Arᵢ in ordered Sc₀.₁₂₅Al₀.₈₇₅N (Cm) (ordered alloy) was studied in DFT-r2SCAN (remark: the guest may have taken a host atom's site), where its distance from the Ar atom to its nearest neighbour, Al (charge +3) equals 2.39 Å and its distance from the Ar atom to its nearest neighbour, Al (charge +2) equals 2.39 Å.
Fe diffusing interstitially in Zr (P6₃/mmc) was studied in DFT-r2SCAN, where its magnetic moment of Fe (in the lowest state) equals 0 μB, its relaxation volume (in the lowest state) equals 12.5 Å³ and its shortest Fe-Zr distance (in the lowest state) equals 2.40 Å.
An O atom (bonded to 3 Ga; 2.98 Å from the defect) at an O vacancy (charge 0; the missing O was bonded to 3 Ga; nearest metals Ga at 1.5 Å, Ga at 1.6 Å, Ga at 2.3 Å, In at 3.5 Å and Ga at 3.7 Å) in amorphous indium-gallium oxide (1:5 In:Ga) was studied in HSE06 on r2SCAN geometries (remark: such values missed their lab check; a learned potential made the glass), where its quadrupole coupling C_Q of ¹⁷O equals 5.92 MHz.
Within DFT-HSE06, Ca on Ga's site next to Cd on Ga's site in wurtzite GaN (P63mc) (charge -1, spin 1/2, about Cs symmetry, nucleus: Ca with 4 N at 2.21 to 2.25 Å, part of the defect, 2.24 Å from the atom with the most spin) is found to have a quadrupole coupling eQVzz/h of ⁴³Ca of -2.46 MHz, a field-gradient asymmetry η of 0.68, a net spin on the atom (in its Voronoi cell) of 0.035 electrons, a net s spin on the atom (in its PAW sphere) of 0.005 electrons, a net p spin on the atom (in its PAW sphere) of 0.009 electrons and a net d spin on the atom (in its PAW sphere) of 0.022 electrons.
a t-Hf₀.₅Zr₀.₅O₂ (101) slab in vacuum (P42/nmc, 5 cation layers) (indexed using lattice parameters 3.6, 3.6 and 5.2 Å, alternating planes of hafnium and zirconium, uptake of 3 NH₃ per 45 Å² cell on each face) was studied in r2SCAN+rVV10 (remark: not checked against measurements; it may have no barrier to the lower form; sensitive to the arrangement of H; only metastable), where its change from the bulk in the spacing between cation layers 2 and 3 (counted from the face with the higher vacuum level) equals 0.6 %, its change from the bulk in the spacing between cation layers 3 and 4 (counted from the face with the higher vacuum level) equals 0.3 % and its change from the bulk in the spacing between cation layers 4 and 5 (counted from the face with the higher vacuum level) equals 0.3 %.
Within rev-vdW-DF2, the reaction Al(Me-amd)Cl2* → Al(Me-amd)Cl* + Cl* on Al/Cu-terminated η2-CuAl(001) (axes b < c < a) (Me-amd: N,N'-dimethylacetamidinate) (remark: this method puts whole depositions too far uphill) is found to have a reaction energy (each species adsorbed separately) of -0.54 eV.
A metal with a share of the trapped electrons at an O vacancy holding one H (charge -1; with two electrons trapped on metals) in low-density amorphous InGaZnO₄ (5.53 g/cm³) was studied in HSE06 ΔSCF on r2SCAN geometries (remark: not checked against measurements; a learned potential made the glass; without the cell's charged background, about 0.2 eV higher per unit of positive charge; some sites may ionize in a larger cell; some sites aren't minima in HSE06; some sites include a lasting rearrangement of the glass; most sites are probably less stable than at charge +1), where its core-level Zn 2p binding-energy shift (relative to its element's mean in the defect-free film, mean over 12 sites where that is Zn) equals -0.02 eV, its core-level Zn 2p binding-energy shift (relative to its element's mean in the defect-free film, lowest of 12 sites where that is Zn) equals -0.76 eV and its core-level Zn 2p binding-energy shift (relative to its element's mean in the defect-free film, highest of 12 sites where that is Zn) equals 0.64 eV.
Within DFT-r2SCAN, a Ga atom (bonded to 4 O; to 5 O without the defect; 3.96 Å from the defect) at an O vacancy holding one H (charge -1; as H on metal; the missing O was bonded to 1 In and 3 Ga; nearest metals Ga at 1.8 Å, Ga at 2.0 Å, In at 2.5 Å, Ga at 2.5 Å and Ga at 3.1 Å) in In-Ga-Zn oxide (amorphous, 1:4:1 metal atomic ratio) (remark: not checked against measurements; a learned potential made the glass; metals trap two of the electrons, and in HSE06 such forms are almost never as stable as charge +1; without the cell's charged background, about 0.2 eV higher per unit of positive charge; with the core hole its sign may differ) is found to have an initial-state Ga 1s binding-energy shift (relative to its element's mean in the defect-free film) of -0.10 eV and an initial-state Ga 1s binding-energy shift (relative to the same atom without the defect) of 0.01 eV.
Within DFT-r2SCAN, the V_Al–Cl complex in Ta₂AlC (P6₃/mmc) (Cl coordinated by 3 Ta) (remark: not checked against measurements) is found to have a binding energy of interstitial Cl to the vacancy (positive if they attract, without zero-point energy) of 2.34 eV and a binding energy of interstitial Cl to the vacancy (positive if they attract, with zero-point energy) of 2.34 eV.
Within HSE06 on r2SCAN geometries, an O atom (bonded to 2 In and 1 Ga at 1.90 to 2.14 Å) in amorphous indium-gallium oxide (2:1 In:Ga) (pristine, quenched model 5) (remark: such values missed their lab check; a learned potential made the glass) is found to have a quadrupole coupling C_Q of ¹⁷O of 5.80 MHz.
Within DFT-PBEsol, a kink in a ledge lying along [11̄1] on the (110) surface plane of RuAl (Pm3̄m) (kink on the unreconstructed (10 7 2̄) vicinal surface (kink–kink distance 12.0 Å, terraces 8.9 Å wide), 0.5 Al atoms in excess of bulk and terrace stoichiometry, mean over Ru with coordination number 8 within 3.09 Å) is found to have an outward displacement from the bulk site (normal to the vicinal surface) of -0.13 Å, a mean change in its bond lengths from the bulk of -2.2 % and a centre of its occupied d states (relative to the Fermi level) of -1.73 eV.
Within r2SCAN+rVV10, Ge- and Sn-codoped o-ZrO₂ (Pca2₁), Ge at 3.12% and Sn at 3.12% of the cation sublattice (unstressed, one Zr₃₀GeSnO₆₄ SQS, uniform polarization inversion, polar → tetragonal → reversed polar) is found to have a volume per cation site (at the transition state) of 34.02 Å³ and a calculated band gap (at the transition state) of 4.32 eV.
The reaction WF6 → WF5* + F* (dissociative adsorption) on clean Co(0001) (0.84 nm² slab cell) was studied in r2SCAN+rVV10 (remark: the saddle covers only a later part of the step), where its W-F distance at the transition state (a bond that the reaction breaks) equals 2.79 Å and its lower bound on the transition state's imaginary frequency equals 100 cm-1.
Within DFT-HSE06, Fe(Si) in sinoite (Si₂N₂O) (overall spin moment 3 μB when the defect charge is +1, 4 μB when it is 0) (remark: the spin is unsure; from an extrapolated curve; such barriers missed their lab check, and real ones can be far lower) is found to have a Marcus capture barrier (hole capture at charge 0) of 0.09 eV.
Within DFT-r2SCAN, B on C's site next to Ge on Si's site in 4H-SiC (P63mc) (in its lowest form at each charge) (remark: not checked against measurements) is found to have a relaxation volume (charge -1, Fermi level at the valence band top) of 8.1 Å³, a relaxation volume (charge -1, Fermi level at the conduction band bottom) of 7.7 Å³, a slope of the formation energy with tensile biaxial strain in the (001) plane (charge -1, Fermi level at the valence band top) of -173 meV/%, a slope of the formation energy with tensile strain under uniaxial stress along [100] (charge -1, Fermi level at the valence band top, minimum over orientations) of -73 meV/% and a slope of the formation energy with tensile strain under uniaxial stress along [100] (charge -1, Fermi level at the valence band top, maximum over orientations) of -68 meV/%.
An ordered monolayer of the aminosilane C10H16F9NSi (O-H* + R-SiMe2(NMe2) → O-SiMe2R* + HNMe2, R = 1H,1H,2H,2H-perfluorohexyl) on (0001)-oriented α-Al₂O₃ with a hydroxylated surface (15.3 bridging OH sites/nm²) (Γ = 3.41 molecules nm⁻², 2/cell) was studied in rev-vdW-DF2 (remark: this kind of calculation missed its lab check; such changes were mostly too negative), where its change in work function on coating (the step in the vacuum level, with no band bending) equals 2.35 eV.
Within transition-state theory with Eckart tunneling on PBE0-D3(BJ)//ωB97X-D3(BJ), the metathesis reaction BH(CH₃)₂ + SiH₄ → BH₂CH₃ + SiH₃CH₃ in the gas phase (remark: not checked against measurements) is found to have a log10 of the rate constant in cm³ molecule⁻¹ s⁻¹ (100 °C, high-pressure limit) of -25.6, a log10 of the rate constant in cm³ molecule⁻¹ s⁻¹ (200 °C, high-pressure limit) of -23.1, a log10 of the rate constant in cm³ molecule⁻¹ s⁻¹ (300 °C, high-pressure limit) of -21.5 and a log10 of the rate constant in cm³ molecule⁻¹ s⁻¹ (400 °C, high-pressure limit) of -20.3.
Within HSE06-D3(BJ)//r2SCAN+rVV10 with a ωB97M-V cluster correction, the etch step (*N)SiF3 + HF(g) → *NH + SiF4(g) (HF breaking the last Si-N back bond; once the site has reacted with 2 HF; the site also has a dative bond to *NH2) on a-Si₃N₄ surface model with 4.3 NH₂ sites and 4.3 NH sites per nm² (silicon atom with starting bonds of 1.61, 1.61 and 1.63 Å to fluorine and 1.73 and 2.15 Å to nitrogen, losing the 1.73 Å bond, 1.16 nm² simulation cell) (remark: not checked against measurements; its edge-sharing tetrahedra may be unusually reactive; one patch of a glass that a learned potential made; one site of one small amorphous model; the surface is metastable, as it has a lower form) is found to have a reaction energy (from the separated reactants to the separated products) of -0.40 eV, a reaction energy (from the separated reactants to the adsorbed products, before desorption) of -1.10 eV and a desorption energy of the gaseous product of 0.70 eV.
Within DFT-PBEsol, Mn substituting for Al at the coincidence interface of Al-terminated θ-CuAl₂(001) with TiN(001) (areal solute density 1/0.72 nm⁻², commensurate 1:4 surface cells, θ = 0°, ε(TiN) = 0.3%, 0.3%) (remark: the same calculation in r2SCAN missed its lab check; an idealized interface, with no sites tried inside the TiN) is found to have a Rice-Wang change in the work of separation per solute atom (negative if embrittling) (solute on the TiN fracture surface) of 3.21 eV.
a shorted capacitor of wurtzite Al0.67Sc0.33N (0001) on Pt(111) and under Hf-ended HfN(111) (8 cation planes thick, ordered alloy with zigzag chains of the rarer cation, fcc Pt and rock-salt HfN strained to fit the film, abrupt single-domain model, polarized toward the top interface, at the interface that the polarization points toward) was studied in r2SCAN+rVV10 (remark: not checked against measurements), where its areal density of contacts from the film's Sc to the electrode's Hf equals 10.9 per nm², its shortest length of contacts from the film's Sc to the electrode's Hf equals 3.15 Å and its mean length of contacts from the film's Sc to the electrode's Hf equals 3.15 Å.
The recoil ejection of SiO from the surface of Si0.5Ge0.5(100)-(2×1), with one H on each dimer atom, then modified (added O: 19.6 per nm²) (kick along the outward normal to the group SiO as a whole with ligands that it shared with its neighbours, which has 2 Si-O, 1 Si-Ge and 1 O-Si bonds to the surface and whose Si lies 4.75 Å below the highest atom, 1.22 nm² cell at 0 K, one trajectory after a recoil of 16.37 eV) was studied in r2SCAN molecular dynamics (remark: may be off, as the trajectory didn't conserve energy well), where its force pulling the SiO back (at 121.59 fs) equals -0.04 eV/Å, its force pulling the SiO back (at 154.59 fs) equals 0.28 eV/Å, its force pulling the SiO back (at 192.09 fs) equals 0.02 eV/Å, its force pulling the SiO back (at 229.59 fs) equals -0.02 eV/Å and its force pulling the SiO back (at 265.59 fs) equals -0.02 eV/Å.
Mn(Ga) in GaP (charge 0, spin 2, about C3v symmetry, nucleus: P with 3 Ga at 2.34 to 2.35 Å and 1 Mn at 2.40 Å, 2.4 Å from the atom with the most spin, mean of 3 alike) was studied in DD-PBE0 on HSE06 geometries (remark: the isotropic part lacks core polarization), where its isotropic ³¹P hyperfine coupling a equals -0.67 MHz and its axial ³¹P hyperfine coupling b (A∥ = a + 2b) equals -3.35 MHz.
The reaction NH2(g) + H* → NH3(g) (abstraction by a radical) at a surface C atom on H-terminated diamond(110) (1.07 nm² slab cell) was studied in RPBE//r2SCAN+rVV10 (remark: r2SCAN+rVV10 missed its lab check on barriers), where its activation barrier (from the adsorbed state) equals 0.14 eV, its transition-state energy (relative to the separated reactants) equals 0.16 eV, its reverse barrier (from the adsorbed products) equals 0.89 eV and its overall barrier (largest rise from any state to a later one, desorption included) equals 0.16 eV.
Within HSE06+D3(BJ), a Se vacancy with added F near the interface of h-BN on monolayer WSe2 (z = 1.6 Å into the WSe₂ monolayer, with z = 0 at interface 1) (remark: one site in one model) is found to have a net spin moment (charge state +1) of 0.00 μB, a length of the F atom's shortest bond, to W (charge state +1) of 2.225 Å and an intrinsic atomic orbital (IAO) charge of the F atom (charge state +1) of -0.48 e.
Within r2SCAN with half a core hole, an O atom (neighbours Ga at 2.09 Å (which has 5 O), In at 2.18 Å (5 O), In at 2.18 Å (6 O), Zn at 2.29 Å (4 O), In at 2.29 Å (6 O)) in amorphous In-Ga-Zn oxide (In:Ga:Zn = 3:1:1) (defect-free, quenched sample 7, 1 eV broadening, energy scale calibrated to ZnO's measured peak) (remark: such values missed their lab check; a learned potential made the glass) is found to have an onset of the O K-edge absorption (where the cross-section reaches 0.25 Mb) of 531.91 eV, a centroid of the O K-edge absorption (over 528 to 548 eV) of 538.72 eV, a peak energy of the O K-edge absorption (1st of 4 peaks) of 534.8 eV, a peak energy of the O K-edge absorption (2nd of 4 peaks) of 537.7 eV, a peak energy of the O K-edge absorption (3rd of 4 peaks) of 540.2 eV and a peak energy of the O K-edge absorption (4th of 4 peaks) of 544.2 eV.
Within rev-vdW-DF2, the dissociation of adsorbed Si₂H₆ into adsorbed SiH₃SiH₂ and H on F-precovered Mo(321) (10.8 F atoms per nm²) (simulation cell of 1.11 nm² in the surface plane) (remark: the saddle is mainly another motion than the bond's breaking) is found to have a Si-H distance in the transition state (breaking bond) of 2.11 Å, a magnitude of the transition state's imaginary frequency (rigid slab) of 333 cm-1, a net Bader charge on the adsorbate in the transition state of -0.60 e and a zero-point correction to the forward barrier of -0.07 eV.
Within HSE06 ΔSCF on r2SCAN+rVV10 geometries, a C atom (in C2H5; bonded to 3 H and C) of the adsorbed product of the step ZnEt2 → ZnEt* + Et* on bare r-TiO₂(110) (rutile phase) (at a coverage of 0.87/nm²) (remark: not checked against measurements; the product may have lower forms) is found to have a core-level C 1s binding-energy shift (relative to C bonded to 3 H and C in gaseous ZnEt2) of -0.40 eV.
Within RPBE//rev-vdW-DF2, the reaction Si2H6* → SiH3SiH2* + H* on Si-terminated NiSi2(111) precovered with 15.6 Ni per nm² (1.15 nm² cell) (remark: not checked against measurements; the surface itself rearranges; an adsorbate has partly split) is found to have a reaction energy (each species adsorbed separately) of 0.09 eV.
Within LAK on r2SCAN geometries, AlAs (F-43m) with Sn replacing 3.12% of the Al atoms (6.8×10²⁰ cm⁻³) (periodically repeated neutral dopants, lattice constants fixed at the undoped r2SCAN values, no SOC) (remark: not checked against measurements; its carriers are neither clearly free nor bound) is found to have a shift of the valence band edge on doping (aligned at the host's cores) of -0.030 eV, a spectral weight kept by the valence band edge of 99 %, a share of the valence band edge on Sn of 1.2 %, a spin splitting of the valence band edge (minority minus majority) of 0.003 eV, a shift of the conduction band edge on doping (aligned at the host's cores) of -0.044 eV and a spectral weight kept by the conduction band edge of 99 %.
Vanadium at the Pt position in PtAl₂ (Fm3̄m) (Δμi ≤ 0 and vacancy E_f ≥ 0 as the only bounds on the rich limits, no limits from other compounds) was studied in optB86b-vdW on r2SCAN geometries (remark: not checked against measurements), where its solution energy (Pt-rich, V from bulk V) equals 4.48 eV and its solution energy (Al-rich, V from bulk V) equals 1.83 eV.
Within transition-state theory on RPBE with r2SCAN+rVV10's prefactor, Pd/Ag(111) (single adatom, B step, triangular microfacet) (remark: the same calculation in r2SCAN+rVV10 missed its lab check on barriers; the prefactor is assumed, and may be tenfold off; only a scale, as the barrier is under 3 kT) is found to have a rate per path of descending the step by exchange (25 °C) of 1.8e+11 s⁻¹, a rate per path of descending the step by exchange (100 °C) of 2.9e+11 s⁻¹, a rate per path of descending the step by exchange (250 °C) of 5e+11 s⁻¹ and a rate per path of descending the step by exchange (400 °C) of 6.7e+11 s⁻¹.
Within DFT-r2SCAN, V migration by the vacancy mechanism in ZrB2 (P6/mmm) (on Zr's site, paired with a vacancy of Zr) (remark: not checked against measurements; activation energies built on it missed their lab check) is found to have a migration barrier (within the (001) plane) of 5.55 eV, a upper bound on the migration barrier (in all three dimensions) of 8.23 eV and a top of the highest hop in which the guest moves (above the lowest guest-vacancy pair) of 4.80 eV.